{"formula": "monoclinic Zr-Cu-Zn compound ZrCuZn₃", "sg": "P2₁/m, monoclinic", "xc": "DFT (r2SCAN)", "shear modulus of elasticity [GPa]": 38.5, "elastic modulus [GPa]": 104, "Poisson's coefficient ν": 0.35, "crystallographic density D_x [g/cc]": 7.69, "bulk modulus −V(∂P/∂V) [GPa]": 111, "universal anisotropy factor A_U": 4.3}
{"formula": "monoclinic barium chromium oxide (Ba₃Cr₂O₈)", "sg": "Cc, monoclinic", "measured": "Ba3Cr2O8 (hexagonal, R-3m): density = 5.25 g/cm³ (298 K)", "xc": "r2SCAN+U", "shear modulus of elasticity [GPa]": 34.9, "elastic modulus [GPa]": 91.1, "Poisson's coefficient ν": 0.31, "crystallographic density D_x [g/cc]": 5.24, "bulk modulus −V(∂P/∂V) [GPa]": 77.8, "universal anisotropy factor A_U": 0.28}
{"formula": "Hf6In2N", "sg": "P-3m1", "xc": "DFT (r2SCAN)", "shear modulus of elasticity [GPa]": 59.1, "elastic modulus [GPa]": 154, "Poisson's coefficient ν": 0.30, "crystallographic density D_x [g/cc]": 12.4, "bulk modulus −V(∂P/∂V) [GPa]": 128, "universal anisotropy factor A_U": 0.41}
{"formula": "cubic francium sodium rhodium fluoride (Fr₂NaRhF₆)", "sg": "Fm3̄m, cubic", "xc": "DFT (r2SCAN)", "shear modulus of elasticity [GPa]": 18.2, "elastic modulus [GPa]": 47.5, "Poisson's coefficient ν": 0.31, "crystallographic density D_x [g/cc]": 6.53, "bulk modulus −V(∂P/∂V) [GPa]": 41.0, "universal anisotropy factor A_U": 0.67}
{"formula": "cubic thulium sulfide (TmS)", "sg": "Fm3̄m, cubic", "xc": "DFT (r2SCAN)", "shear modulus of elasticity [GPa]": 51.3, "elastic modulus [GPa]": 134, "Poisson's coefficient ν": 0.30, "crystallographic density D_x [g/cc]": 8.44, "bulk modulus −V(∂P/∂V) [GPa]": 112, "universal anisotropy factor A_U": 3.5}
{"formula": "hexagonal Hf-Co-Ni-Ga compound Hf₃Co₂NiGa₃", "sg": "P6̄2m, hexagonal", "xc": "DFT (r2SCAN)", "shear modulus of elasticity [GPa]": 83.1, "elastic modulus [GPa]": 213, "Poisson's coefficient ν": 0.28, "crystallographic density D_x [g/cc]": 11.3, "bulk modulus −V(∂P/∂V) [GPa]": 160, "universal anisotropy factor A_U": 1.0}
{"formula": "monoclinic Sc₃SiTe₂", "sg": "C2/m, monoclinic", "xc": "DFT (r2SCAN)", "shear modulus of elasticity [GPa]": 44.7, "elastic modulus [GPa]": 110, "Poisson's coefficient ν": 0.24, "crystallographic density D_x [g/cc]": 4.84, "bulk modulus −V(∂P/∂V) [GPa]": 69.9, "universal anisotropy factor A_U": 0.45}
{"formula": "tetragonal barium calcium fluoride (Ba₄CaF₁₀)", "sg": "I4/m, tetragonal", "xc": "DFT (r2SCAN)", "shear modulus of elasticity [GPa]": 26.3, "elastic modulus [GPa]": 69.6, "Poisson's coefficient ν": 0.32, "crystallographic density D_x [g/cc]": 4.68, "bulk modulus −V(∂P/∂V) [GPa]": 64.8, "universal anisotropy factor A_U": 0.02}
{"formula": "monoclinic strontium copper tantalum sulfide (SrCuTaS₄)", "sg": "P2₁/m, monoclinic", "xc": "r2SCAN+rVV10", "shear modulus of elasticity [GPa]": 10.0, "elastic modulus [GPa]": 26.3, "Poisson's coefficient ν": 0.31, "crystallographic density D_x [g/cc]": 4.48, "bulk modulus −V(∂P/∂V) [GPa]": 12.1, "universal anisotropy factor A_U": 13}
{"formula": "tetragonal calcium indium oxide (Ca₄In₂O)", "sg": "I4₁/amd, tetragonal", "xc": "DFT (r2SCAN)", "shear modulus of elasticity [GPa]": 38.1, "elastic modulus [GPa]": 90.7, "Poisson's coefficient ν": 0.19, "crystallographic density D_x [g/cc]": 4.03, "bulk modulus −V(∂P/∂V) [GPa]": 48.7, "universal anisotropy factor A_U": 0.25}
{"formula": "orthorhombic barium platinum antimonide (Ba₃Pt₄Sb₄)", "sg": "Immm, orthorhombic", "xc": "r2SCAN+rVV10", "shear modulus of elasticity [GPa]": 29.0, "elastic modulus [GPa]": 77.4, "Poisson's coefficient ν": 0.34, "crystallographic density D_x [g/cc]": 9.40, "bulk modulus −V(∂P/∂V) [GPa]": 77.2, "universal anisotropy factor A_U": 0.73}
{"formula": "rhombohedral lithium gadolinium telluride (LiGdTe₂)", "sg": "R3̄m, rhombohedral", "xc": "r2SCAN+rVV10", "shear modulus of elasticity [GPa]": 21.2, "elastic modulus [GPa]": 53.2, "Poisson's coefficient ν": 0.25, "crystallographic density D_x [g/cc]": 6.03, "bulk modulus −V(∂P/∂V) [GPa]": 35.5, "universal anisotropy factor A_U": 0.20}
{"formula": "triclinic C₁₀H₅ClO₃", "sg": "P1̄, triclinic", "xc": "r2SCAN+rVV10", "shear modulus of elasticity [GPa]": 6.8, "elastic modulus [GPa]": 17.7, "Poisson's coefficient ν": 0.30, "crystallographic density D_x [g/cc]": 1.74, "bulk modulus −V(∂P/∂V) [GPa]": 14.0, "universal anisotropy factor A_U": 3.0}
{"formula": "orthorhombic Mg-In compound Mg₂In", "sg": "Immm, orthorhombic", "xc": "DFT (r2SCAN)", "shear modulus of elasticity [GPa]": 19.1, "elastic modulus [GPa]": 50.2, "Poisson's coefficient ν": 0.32, "crystallographic density D_x [g/cc]": 4.01, "bulk modulus −V(∂P/∂V) [GPa]": 45.6, "universal anisotropy factor A_U": 0.27}
{"formula": "orthorhombic rubidium cobalt sulfide (Rb₂CoS₂)", "sg": "Ibam, orthorhombic", "xc": "r2SCAN+rVV10", "shear modulus of elasticity [GPa]": 9.8, "elastic modulus [GPa]": 26.5, "Poisson's coefficient ν": 0.35, "crystallographic density D_x [g/cc]": 3.54, "bulk modulus −V(∂P/∂V) [GPa]": 28.8, "universal anisotropy factor A_U": 3.3}
{"formula": "orthorhombic GaSiP₃", "sg": "Pnma, orthorhombic", "xc": "DFT (r2SCAN)", "shear modulus of elasticity [GPa]": 56.0, "elastic modulus [GPa]": 136, "Poisson's coefficient ν": 0.22, "crystallographic density D_x [g/cc]": 3.47, "bulk modulus −V(∂P/∂V) [GPa]": 77.1, "universal anisotropy factor A_U": 0.38}